DFT results

| formula | system | theory | remark | Voronoi spin population of the atom [electrons] | s-orbital spin population in the atom's PAW sphere [electrons] | site-projected net spin of p character (PAW sphere) [electrons] |
|---|---|---|---|---|---|---|
| silicon-I | H–O complex (H_i–O_i), charge 0, spin 1/2, about Cs symmetry, nucleus: Si with 1 H at 1.72 Å and 3 Si at 2.32 Å, with the most spin | HSE06 | this charge is never the stable one; probably depends on the cell's size | 0.200 | 0.010 | 0.081 |